the reaction HCHO* → HCO* + H* on Rh(111) precovered with 11.9 F per nm² (1.01 nm² cell) was studied in r²SCAN+rVV10//rev-vdW-DF2 (remark: not checked against measurements; an adsorbed state may be short-lived; the slab's lower magnetic state isn't used), where its reaction energy at infinite separation of the adsorbed species equals 1.05 eV.

the reaction Hf(CpH)Cl* → Hf(CpH)* + Cl* on Hf/N-terminated HfN(100) was studied in RPBE//rev-vdW-DF2 (remark: this method puts whole depositions too far uphill), where its reaction energy at infinite separation of the adsorbed species equals 0.40 eV.

The ligand transfer F* + SiCl(CH3)3 → Cl* + SiF(CH3)3, which hands Cl to a top Ga atom (originally bonded to 5 F) on GaF3(01-12) surface at its five-coordinated site (2.01 nm² surface cell) was studied in RPBE//r²SCAN+rVV10 (remark: not checked against measurements; the ligand ends on another atom), where its ΔE_r from the lowest-energy bound state found to the separated products equals 0.40 eV.

The etch step (*Si)SnF3 → *SiF + SnF2(g) (SnF2 leaving; once the site has reacted with 2 F2; Sn in place of the reacting Si atom) on F-terminated Si(100)-(2×1) (one F per dimer atom) (1.18 nm² surface cell) was studied in r²SCAN+rVV10 (remark: not checked against measurements; may include the relief of strain in an etched pit), where its reaction energy to the adsorbed products, before desorption equals -0.76 eV.

the elementary step Ru(PF3)4* → Ru(PF3)3* + PF3* on RuAl(110) with mixed Al/Ru termination was studied in RPBE//rev-vdW-DF2 (remark: this method puts whole depositions too far uphill), where its reaction energy at infinite separation of the adsorbed species equals -1.20 eV.

Within rev-vdW-DF2, the reaction cyclo[C(CH3)(SiCl)CHCHCHCH]* → cyclo[C(CH3)(Si)CHCHCHCH]* + Cl* on Si-terminated ZrSi2(021) (axes c < a < b) (remark: not checked against measurements) is found to have a reaction energy at infinite separation of the adsorbed species of -0.90 eV.

Within optB88-vdW//rev-vdW-DF2, the Ru(acac)2* + O* → Ru(acac)* + CH3C(O)2CHC(CH3)O* step on ruthenium (10-11) (acac: acetylacetonate) (remark: this method puts whole depositions too far uphill; close to its periodic image, so may depend on the cell's size) is found to have a reaction energy at infinite separation of the adsorbed species of 0.26 eV.

Within rev-vdW-DF2, the reaction Al(acac)* → Al* + acac* on Al/Cu-terminated η2-CuAl(001) (axes b < c < a) (acac: acetylacetonate) (remark: this method puts whole depositions too far uphill) is found to have a reaction energy at infinite separation of the adsorbed species of 0.51 eV.

Within r²SCAN+rVV10//rev-vdW-DF2, the reaction CCHCHCHC* → CHCHCHC* + C* on Mo/Si-terminated tetragonal MoSi2(110) (remark: not checked against measurements) is found to have a reaction energy at infinite separation of the adsorbed species of -0.10 eV.

Within optB88-vdW//rev-vdW-DF2, the reaction CN* → C* + N* on Ir(100) (remark: not checked against measurements) is found to have a reaction energy at infinite separation of the adsorbed species of 0.06 eV.

Within r²SCAN+rVV10, the reaction SnCl3* + H* → SnCl2* + HCl(g) (elimination from an adsorbed fragment; the group's Cl leaves with the other site's H) at two bonded surface atoms (Ge-SnCl3 and Ge-H) on otherwise H-covered Ge(110) (1.36 nm² cell) (remark: not checked against measurements) is found to have a reaction energy to the separated products at the best site found of 1.14 eV.

The reaction La-O + HCl → La-Cl + H-O of one molecule with one La-O bond in a-LaAlO3 (for cleavage of one typical La–O bond of length 2.67 Å, La center bound to 7 O, departing O bound to 1 Al and 3 La, angles at O of 100°, 102° and 103° to the bond) was studied in r²SCAN+rVV10 (remark: this method missed its lab check on reaction energies; a learned potential made the glass; other bonds change too; the search is unsure in glasses with a metal; the molecule falls apart with no barrier; includes a lasting rearrangement of the glass), where its reaction energy relative to the gas-phase molecule and the pristine glass (negative = exothermic) equals 0.52 eV.

Within rev-vdW-DF2//r²SCAN+rVV10, the reaction P (second layer) + Ge (top layer) → P (top layer) + Ge (second layer) (direct exchange between the top two layers; the two bonded atoms swap places directly, with no adatom or vacancy to help) on bare Ge(001)-2×1 surface (2.56 nm² surface cell) (remark: not checked against measurements; the reference surface relaxed to a lower form) is found to have an energy change of the reaction of -0.04 eV and an E_rxn to the product, at the best site located of -0.07 eV.

surface decomposition of SiHF2* to SiHF* + F* on the Si termination of Mo5Si3(110) was studied in rev-vdW-DF2 (remark: not checked against measurements), where its reaction energy at infinite separation of the adsorbed species equals 0.66 eV.

Within RPBE//rev-vdW-DF2, the reaction Ni(NO)* → Ni* + NO* on Ni/Si-terminated NiSi(010) (axes b < a < c) (remark: this method puts whole depositions too far uphill) is found to have a reaction energy at infinite separation of the adsorbed species of -0.42 eV.

The etch step (*O)SiF3 + *Si-F → *O-*Si + SiF4(g) (SiF4 leaving, with a neighbour's F; once the site has reacted with 2 HF) on a-SiO2 surface at a coverage of 4.1 F nm⁻² (four-coordinate Si site, Si-F = 1.56/1.57/1.57 Å and Si-O = 1.60 Å in the initial state, 1.60 Å bond dissociates, 1.45 nm² periodic cell) was studied in rev-vdW-DF2//r²SCAN+rVV10 (remark: not checked against measurements; one patch of a glass that a learned potential made; one site of one small amorphous model; the surface is metastable, as it has a lower form), where its reaction energy to the adsorbed products, before desorption equals 1.93 eV.

Within r²SCAN+rVV10, the reaction Cl* + AlMe2* → AlMe2Cl (ligand's removal by a reducing agent's fragment; following AlMe2Cl → AlMe2* + Cl*; the grafted Al is bonded to four W of the surface) on clean W(110) (1.13 nm² surface cell) (remark: not checked against measurements; the starting surface has a lower form) is found to have a net reaction energy to the desorbed, separated products of 2.79 eV, a reaction energy to the adsorbed products, before desorption of 0.45 eV and a desorption energy of the gaseous product of 2.34 eV.

The reaction SiH2(g) → SiH2* (addition to dangling bonds; one Si atom bonds to the bare site) at a bare C atom on diamond (111) face with all other surface sites capped by H atoms (H on an adjacent C, 0.88 nm² surface cell) was studied in RPBE//r²SCAN+rVV10 (remark: not checked against measurements; a structure isn't fully relaxed), where its energy of the product relative to the separated reactants equals -1.86 eV.

the reaction Al(N(CH3)2)(Me-amd)* → Al(Me-amd)* + N(CH3)2* on Al-terminated Ni2Al3(10-11) (Me-amd: N,N'-dimethylacetamidinate) was studied in rev-vdW-DF2 (remark: this method puts whole depositions too far uphill), where its reaction energy at infinite separation of the adsorbed species equals -0.28 eV.

The reaction Ge-Se + HF → Ge-F + H-Se of one molecule with one Ge-Se bond in a-GeSe2 (lowest-lying among such bonds considered) was studied in PBE0-D3(BJ) on r²SCAN+rVV10 geometries (remark: the same calculation in r2SCAN+rVV10 missed its lab check on reaction energies; a learned potential made the glass), where its reaction energy relative to the gas-phase molecule and the pristine glass (negative = exothermic) equals -0.10 eV.

the reaction SiHCl3* → SiCl3* + H* on Si-terminated Mo3Si(110) precovered with 11.8 N per nm² (1.35 nm² cell) was studied in r²SCAN+rVV10//rev-vdW-DF2 (remark: not checked against measurements; the surface itself rearranges; the layer rearranges into a lower form than its reference; the layer rearranges into a higher form than its reference, and a lower one may exist; the layer has a lower arrangement that the search missed; may include a further rebuilding of the surface), where its reaction energy at infinite separation of the adsorbed species equals -1.49 eV.

Within r²SCAN+rVV10, the reaction Si-C + H2S → Si-SH + H-C of one molecule with one Si-C bond in amorphous SiOC (9 at.% C, no H, modeled as Si42C10O64) (lowest-lying among such bonds considered) (remark: this method missed its lab check on reaction energies; the glass is a bond-switching model) is found to have a reaction energy relative to the gas-phase molecule and the pristine glass (negative = exothermic) of -2.01 eV.

Within rev-vdW-DF2//r²SCAN+rVV10, the reaction Ga (second layer) + Si (top layer) → Ga (top layer) + Si (second layer) (direct exchange between the top two layers; the two bonded atoms swap places directly, with no adatom or vacancy to help) on clean Si(001)-(2×1) under −3.0% biaxial strain (2.22 nm² surface cell) (remark: not checked against measurements; the reference surface relaxed to a lower form) is found to have an E_rxn to the product, at the best site located of -0.56 eV.

Within PBE0-D3(BJ) on r²SCAN+rVV10 geometries, the reaction Si-N + CH3OH → Si-OCH3 + H-N of one molecule with one Si-N bond in amorphous Si2N2O (lowest found in a search over such bonds) (remark: the same calculation in r2SCAN+rVV10 missed its lab check on reaction energies; a learned potential made the glass; the attacked bond doesn't fully break) is found to have a reaction energy relative to the gas-phase molecule and the pristine glass (negative = exothermic) of -0.93 eV.